Calculated properties

[DFT-LDA] HfPtPd2 in No. 123: ΔHf = -1.01 eV per atom
[HSE06 hybrid DFT] LuFe4Ge2, (100)-oriented film, about 10 Å thick, with silicon in place of the outermost germanium (remark: doubtful): vacuum work function = 4.48 eV
[DFT-LDA] GeCu2O4 in No. 15, fluorine atom occupying an oxygen lattice site (F_O), sublattice concentration 1/16: calculated electronic gap between occupied and empty levels = 0.000 eV
[optB86b-vdW] TiGe, (001)-oriented film, about 9 Å thick, with hafnium in place of the outermost titanium: average DOS within approximately ±0.2 eV of the Fermi level = 0.395 states/eV per atom
[HSE12] MnMoP2(11-20) in No. 194, film 4.8 angstroms in thickness: net spin moment = 0.82 μB/atom
[MACE-MPA-0 (machine-learned potential)] In3GaSe4 in Pm-3m: mean atomic volume = 25.2 Å3/atom
[DFT (PBEsol)] Sn2Si2Ge3 in No. 8, phosphorus atom occupying a silicon lattice site (P_Si) (site 2 of 4), sublattice concentration 1/12: a = 7.196 Å, lattice parameter b = 4.145 Å, length of lattice vector c = 23.76 Å, mean distance between the dopant and its 4 nearest neighbours = 2.534 Å, volumetric strain based on volume per atom = 0.078 %
[r2SCAN meta-GGA] PdNi2Si3 in No. 99, antimony atom occupying a silicon lattice site (Sb_Si) (site 1 of 6), sublattice concentration 1/24: a = 3.223 Å, length of lattice vector c = 14.55 Å, mean distance between the dopant and its 10 nearest neighbours = 2.702 Å, volumetric strain based on volume per atom = 2.104 %
[DFT (PBEsol)] BaCoNiP2(100) in No. 119, film 3.8 angstroms in thickness: vacuum work function = 4.54 eV
[DFT (PBEsol)] NbVFe2(110) in No. 123, film 3.9 angstroms in thickness (remark: doubtful): vacuum work function = 4.36 eV
[DFT (PBEsol)] Y5Sn3 in No. 193, antimony atom occupying a tin lattice site (Sb_Sn), sublattice concentration 1/12: substitution energy E_sub = -0.59 eV
[r2SCAN meta-GGA] Sc3Cu2Zn in P4/mmm, Al substituting for Zn, 1 in 4: substitution energy E_sub = -0.13 eV
[HSEsol] CuPd6AuSn4(10-10) in No. 164, film 3.9 angstroms in thickness: calculated band gap Eg = 0.00 eV
[HSE06 hybrid DFT] SrNi4In2(101) in No. 140, film 11.0 angstroms in thickness (remark: doubtful: it includes the strain energy of another functional's geometry): surface energy = 1.07 J m⁻²
[r2SCAN meta-GGA] V2GeO6(100) in No. 12, film 13.8 angstroms in thickness: net spin moment = 0.22 μB/atom
[r2SCAN meta-GGA] Mo2V2S3Se5 in Pm (remark: doubtful: a missing or small moment may come from starting with too little spin, or none): average DOS within approximately ±0.4 eV of the Fermi level = 0.493 states/eV per atom
[MACE-MPA-0 (machine-learned potential)] BaMg2S3 in No. 71: ΔHf = -1.63 eV per atom
[HSE06 hybrid DFT] Zr2N2Se in No. 194, phosphorus atom occupying a nitrogen lattice site (P_N), sublattice concentration 1/16 (remark: doubtful: it includes the strain energy of another functional's geometry): substitution energy E_sub = 4.01 eV
[DFT (PBEsol)] K5CuSb2 in R-3m, (10-10) surface, 8.5 Å film: vacuum work function = 2.48 eV
[vdW-DF3-opt1] RuRh7Pt4 in No. 164 (remark: doubtful: it includes the strain energy of another functional's geometry): ΔHf = 0.00 eV per atom
[r2SCAN meta-GGA] Hf3ZrSi8 in No. 8: mass per unit volume = 7.215 g cm⁻³, average distance from each atom to its closest neighbor = 2.555 Å, a = 7.327 Å, lattice parameter b = 7.299 Å, length of lattice vector c = 7.554 Å, β (conventional cell) = 104.0 degrees
[MACE-MPA-0 (machine-learned potential)] Y4SbAsSe2 in No. 10, tin atom occupying an antimony lattice site (Sn_Sb), sublattice concentration 1/4: substitution energy E_sub = 0.82 eV
[r2SCAN meta-GGA] HgAsP, (11-20)-oriented film, ≈9-Å-thick layer with the outermost P substituted by N, indices in the ordered crystal's lattice basis: calculated band gap Eg = 0.40 eV
[SevenNet-l3i5 (machine-learned potential)] BaSrMn2F12 in No. 166: mean atomic volume = 13.9 Å3/atom